DFT results

Task: estimate the PBEsol result for TiW3 [C2/m].
Answer: density of states within about 0.2 eV of the Fermi level 0.681 states/eV per atom

Task: estimate the r2SCAN+D4 result for L12 MgAg3.
Answer: density of states within about 0.2 eV of the Fermi level 0.276 states/eV per atom and mean Fermi velocity 12.79 10⁵ m/s